Simulation summary

K3LiFeH6 (R-3c) | HSE06 | calculated smallest direct band-gap energy Eg,dir 3.58 eV